First-principles data

1. hexagonal zirconium oxide (Zr3O) [P6_322, #182], (11-20) biaxial strain, ε = +3%: BEEF-vdW density of electronic states g(E) within roughly 0.2 eV on either side of the Fermi level 0.750 states/eV per atom, strain energy E_s 17.27 meV per atom, avg. in-plane stress (+ = tension) 4.706 GPa